Calculated properties

Task: estimate the r2SCAN with HSE06 band edges result for an iridium atom occupying a boron lattice site in BN [#216] (remark: spin-orbit coupling matters here, and is left out; less sure for a partly filled d or f shell; an unsure finite-size correction; the host's gap may be too narrow).
Answer: trap level Et − Ev (+2/+1) 1.82 eV and trap depth Ec − Et (+2/+1) 3.97 eV

Task: estimate the DD-r2SCAN result for Hf on Al's site next to Hf on Al's site in α-Al2O3 [R-3c] (in its lowest form at each charge) (remark: the spin is unsure; its two charges lie on unlike sites or axes; not checked against measurements).
Answer: trap level Et − Ev (+1/0) 7.26 eV, pressure derivative of the (+1/0) level position above the valence-band maximum 13 meV/GPa and pressure coefficient of the depth of the (+1/0) charge transition level below the conduction band edge 37 meV/GPa

Task: estimate the DD-RSH-CAM result for a gallium atom occupying a cadmium lattice site in CdMg₃Te₄ [#215] (ordered alloy) (remark: spin-orbit coupling matters here, and is left out; a charge may not be stable; this method missed its lab check).
Answer: trap level Et − Ev (+1/0) 2.50 eV, trap depth Ec − Et (+1/0) 0.86 eV, trap level Et − Ev (0/-1) 2.52 eV and trap depth Ec − Et (0/-1) 0.84 eV

Q: What does DFT-HSE06 give for an interstitial nitrogen atom in AlInP₂ [#115] (remark: a lower state may be missing; this method missed its lab check)?
A: The trap level Et − Ev (+1/0) is 0.34 eV, the trap depth Ec − Et (+1/0) is 1.93 eV, the trap level Et − Ev (0/-1) is 1.01 eV and the trap depth Ec − Et (0/-1) is 1.25 eV.

Task: estimate the HISS result for a complex of an aluminum atom occupying a silicon lattice site and an oxygen vacancy defect in α-quartz O₂Si [#154] (spin state with total moment 0 μB for defect charge +1 and 1 μB for defect charge 0, metastable form of the defect at charge +1) (remark: it has rearranged away from the named sites; one charge is never the lowest (negative U); this method missed its lab check).
Answer: trap level Et − Ev (+1/0) 4.49 eV and trap depth Ec − Et (+1/0) 4.48 eV

Q: What does DFT-HSE06 give for Mg on Hf's site next to Sc on Hf's site in HfZrO4 [Pc] (an ordered alloy, in its lowest form at each charge) (remark: the pair may not be bound; its two charges lie on unlike sites or axes; not checked against measurements)?
A: The trap level Et − Ev (-1/-3) is 1.67 eV, the pressure derivative of the (-1/-3) level position above the valence-band maximum is 4 meV/GPa and the pressure coefficient of the depth of the (-1/-3) charge transition level below the conduction band edge is 7 meV/GPa.

Q: What does PBEsol on r2SCAN geometries give for an extra W atom in fluorosilicate glass (SiOF) with 7% F (mean of per-cell minimum-energy sites) (remark: not checked against measurements; the glass is a bond-switching model; this method may prefer other sites)?
A: The trap level Et − Ev (+1/0) is 2.71 eV.

Q: What does DFT-HSE06 give for an interstitial silicon atom in Al₈As₇Sb [#216] (ordered alloy) (remark: a lower state may be missing; this method missed its lab check)?
A: The trap level Et − Ev (+2/0) is 1.11 eV and the trap depth Ec − Et (+2/0) is 0.55 eV.

Task: estimate the DD-RSH-CAM result for a substitutional iodine dopant in diamond-cubic Ge (remark: an unsure finite-size correction; spin-orbit coupling matters here, and is left out; a charge may not be stable; this method missed its lab check).
Answer: trap level Et − Ev (0/-1) 0.63 eV and trap depth Ec − Et (0/-1) 0.08 eV

Task: estimate the DD-RSH-CAM result for a molybdenum atom occupying a magnesium lattice site in MgSe₂Zn [#115] (ordered alloy) (remark: less sure for a partly filled d or f shell).
Answer: trap level Et − Ev (+2/+1) 1.27 eV, trap depth Ec − Et (+2/+1) 2.48 eV, trap level Et − Ev (+1/0) 2.05 eV, trap depth Ec − Et (+1/0) 1.70 eV, trap level Et − Ev (0/-1) 3.17 eV and trap depth Ec − Et (0/-1) 0.58 eV

Q: What does DFT-r2SCAN give for niobium interstitial in hydrogenated silicon nitride glass (SiN:H), 20 at.% hydrogen (mean of per-cell minimum-energy sites) (remark: not checked against measurements; the glass is a bond-switching model; the guest binds to a flaw of the glass in some cells; inside a band)?
A: The trap level Et − Ev (+4/+3) is -0.29 eV.

Task: estimate the DFT-r2SCAN result for a complex of a hafnium atom occupying a lanthanum lattice site and an interstitial hydrogen atom in hexagonal La₂O₃ (ground-state structure at each charge state q) (remark: not checked against measurements).
Answer: trap level Et − Ev (+2/0) 2.60 eV, pressure derivative of the (+2/0) level position above the valence-band maximum -8 meV/GPa and pressure coefficient of the depth of the (+2/0) charge transition level below the conduction band edge 10 meV/GPa

Q: What does DD-RSH-CAM + a hydrogenic model with r2SCAN's band mass give for Bi on Sn's site in α-SnO [P4/nmm] (remark: an unsure finite-size correction; spin-orbit coupling matters here, and is left out; the host's gap may be too wide; this method missed its lab check)?
A: The trap level Et − Ev (+1/0) is 0.55 eV.

Q: What does r2SCAN+rVV10 with HSE06 band edges give for a boron atom occupying a tellurium lattice site in rhombohedral Sb₂Te₃ (Wyckoff position 6c, coordinated by 3 Sb at an average distance of 3.00 Å) (remark: an unsure finite-size correction; spin-orbit coupling matters here, and is left out; a charge may not be stable; this method missed its lab check)?
A: The trap level Et − Ev (-1/-3) is 0.39 eV and the trap depth Ec − Et (-1/-3) is 0.04 eV.

Q: What does DD-RSH-CAM give for a scandium atom occupying a carbon lattice site in CN₄Si₂ [#41] (remark: less sure for a partly filled d or f shell; the carriers may be the host's own; a charge may not be stable; this method missed its lab check)?
A: The trap level Et − Ev (-1/-2) is 5.37 eV and the trap depth Ec − Et (-1/-2) is 2.09 eV.

Task: estimate the DFT-r2SCAN result for a complex of a silicon atom occupying a zirconium lattice site and a tantalum atom occupying a zirconium lattice site in baddeleyite (O₂Zr) (ground-state structure at each charge state q) (remark: its two charges lie on unlike sites or axes; not checked against measurements).
Answer: trap level Et − Ev (+1/-1) 3.99 eV, pressure derivative of the (+1/-1) level position above the valence-band maximum 33 meV/GPa and pressure coefficient of the depth of the (+1/-1) charge transition level below the conduction band edge -33 meV/GPa

Q: What does DD-RSH-CAM give for an interstitial argon atom in Al₇GaN₈ [#8] (ordered alloy) (remark: the carriers may be the host's own; a lower state may be missing; the guest may have taken a host atom's site; a charge may not be stable; this method missed its lab check)?
A: The trap level Et − Ev (+3/+2) is 1.68 eV and the trap depth Ec − Et (+3/+2) is 4.31 eV.

Task: estimate the DD-r2SCAN result for a complex of an iron atom occupying a gallium lattice site and a hafnium atom occupying a gallium lattice site in beta-Ga₂O₃ [#12] (ground-state structure at each charge state q) (remark: not checked against measurements).
Answer: trap level Et − Ev (+1/0) 4.08 eV, pressure derivative of the (+1/0) level position above the valence-band maximum 17 meV/GPa and pressure coefficient of the depth of the (+1/0) charge transition level below the conduction band edge 28 meV/GPa

Q: What does G0W0@r2SCAN + r2SCAN relaxation energies give for a copper atom occupying an aluminum lattice site in YAG (Al₅O₁₂Y₃) [#230] (Wyckoff 16a site, 6-fold coordinated by O, mean neighbour distance 1.92 Å) (remark: less sure for a partly filled d or f shell; the carriers may be the host's own; a charge may not be stable; the host's gap may be too narrow; a doubtful quasiparticle; not converged with the cell's size; not checked against measurements)?
A: The trap level Et − Ev (+2/+1) is 0.72 eV.

Task: estimate the DD-RSH-CAM result for an interstitial manganese atom in Al₂MgO₄ spinel (remark: a lower state may be missing; less sure for a partly filled d or f shell; an unsure finite-size correction; the carriers may be the host's own; a charge may not be stable; the host's gap may be too wide; this method missed its lab check).
Answer: trap level Et − Ev (+5/+4) 0.59 eV and trap depth Ec − Et (+5/+4) 8.64 eV

Task: estimate the DD-r2SCAN result for a complex of a substitutional magnesium dopant and a substitutional tin dopant in diamond (C) (ground-state structure at each charge state q).
Answer: trap level Et − Ev (0/-1) 4.87 eV, pressure derivative of the (0/-1) level position above the valence-band maximum 10 meV/GPa and pressure coefficient of the depth of the (0/-1) charge transition level below the conduction band edge -4 meV/GPa

Task: estimate the DFT-HSE06 result for a vanadium atom occupying a lithium lattice site in LiNbO3-type LiO₃Ta (remark: a charge may not be stable; less sure for a partly filled d or f shell; the host's gap is unsure; this method missed its lab check).
Answer: trap level Et − Ev (+1/0) 5.20 eV and trap depth Ec − Et (+1/0) 0.23 eV

Q: What does r2SCAN+rVV10 give for chlorine ad-atom on a free-standing BiOCl sheet one layer thick (remark: the carrier is lower when delocalised; such values missed their lab check)?
A: The trap level Et − Ev (-1/-2) is 3.91 eV, the trap depth Ec − Et (-1/-2) is -0.71 eV and the defect level ε(-1/-2) with respect to the vacuum level is -3.80 eV.

Q: What does DD-r2SCAN give for a complex of a substitutional bismuth dopant and a substitutional carbon dopant in diamond cubic Si [#227] (ground-state structure at each charge state q)?
A: The trap level Et − Ev (0/-1) is 0.96 eV, the pressure derivative of the (0/-1) level position above the valence-band maximum is -2 meV/GPa and the pressure coefficient of the depth of the (0/-1) charge transition level below the conduction band edge is -15 meV/GPa.

Task: estimate the HISS result for a complex of an oxygen atom occupying a nitrogen lattice site and an interstitial hydrogen atom in hexagonal GaN (spin state with total moment 1 μB for defect charge +1 and 0 μB for defect charge 0, metastable form of the defect at charge +1) (remark: one charge is never the lowest (negative U); the pair isn't bound at some charges; this method missed its lab check).
Answer: trap level Et − Ev (+1/0) 1.47 eV and trap depth Ec − Et (+1/0) 2.58 eV

Q: What does HSE06 + a hydrogenic model with r2SCAN's band mass give for Mg on Al's site in GaAlSb2 [P-4m2] (an ordered alloy) (remark: spin-orbit coupling matters here, and is left out; not checked against measurements)?
A: The trap level Et − Ev (0/-1) is 0.02 eV and the trap depth Ec − Et (0/-1) is 1.07 eV.

Q: What does DD-r2SCAN give for a ruthenium atom occupying an indium lattice site in zinc-blende InP [#216] (ground-state structure at each charge state q) (remark: the spin is unsure)?
A: The trap level Et − Ev (0/-1) is 1.31 eV, the pressure derivative of the (0/-1) level position above the valence-band maximum is 10 meV/GPa and the pressure coefficient of the depth of the (0/-1) charge transition level below the conduction band edge is 78 meV/GPa.

Q: What does r2SCAN+rVV10 on r2SCAN geometries give for interstitial Mo in amorphous SrTiO₃ (mean of per-cell minimum-energy sites) (remark: not checked against measurements; a learned potential made the glass)?
A: The trap level Et − Ev (+6/+5) is 1.05 eV, the trap level Et − Ev (+5/+4) is 1.60 eV, the trap level Et − Ev (+4/+3) is 2.12 eV and the trap level Et − Ev (+3/0) is 2.86 eV.

Task: estimate the DFT-HSE06 result for a complex of an arsenic atom occupying a germanium lattice site and an arsenic atom occupying a germanium lattice site in rutile GeO₂ (ground-state structure at each charge state q) (remark: the pair may not be bound; its two charges lie on unlike sites or axes; not checked against measurements).
Answer: trap level Et − Ev (+2/0) 3.18 eV, pressure derivative of the (+2/0) level position above the valence-band maximum 30 meV/GPa and pressure coefficient of the depth of the (+2/0) charge transition level below the conduction band edge 22 meV/GPa

Q: What does G0W0@r2SCAN + r2SCAN relaxation energies give for Cu on Nb's site in B-Nb2O5 [C2/c] (remark: less sure for a partly filled d or f shell; the host's gap is unsure; a doubtful quasiparticle; not converged with the cell's size; not checked against measurements)?
A: The trap level Et − Ev (-3/-4) is 4.14 eV.

Task: estimate the G0W0@r2SCAN + r2SCAN relaxation energies result for a rhodium atom occupying an aluminum lattice site in Al₃InP₄ [#215] (ordered alloy) (remark: less sure for a partly filled d or f shell; a charge may not be stable; the host's gap may be too narrow; not converged with the cell's size; not checked against measurements).
Answer: trap level Et − Ev (+2/+1) 0.24 eV

Q: What does r2SCAN+rVV10 with HSE06 band edges give for an interstitial platinum atom in TeZn [#216] (remark: a lower state may be missing; spin-orbit coupling matters here, and is left out; less sure for a partly filled d or f shell)?
A: The trap level Et − Ev (+1/0) is 0.33 eV and the trap depth Ec − Et (+1/0) is 2.00 eV.